DFT results

HSE06 ΔSCF on r2SCAN+rVV10 geometries run on Al2O3(0001) (α phase, clean surface), Si atom (bonded to 4 Cl) of intact adsorbed SiCl4, adsorbed at a surface density of 0.73 × 10¹⁴ per cm² (remark: its lab check passed, but had no case like this; at best metastable, as a reacted form is lower) finished: Si 2p3/2 binding energy (referenced to the vacuum level of the adsorbate-free surface, calibrated to one measured line) = 110.00 eV